First-principles data

crystal	case	theory	remark	E_seg at the most stable site, relative to a bulk CuAl2 interstitial site (negative = bound) [eV]
interstitial B segregated to the (112)[1-10] STGB of the θ phase CuAl2	one solute atom per 0.83 nm²	RPBE	not checked against measurements	0.04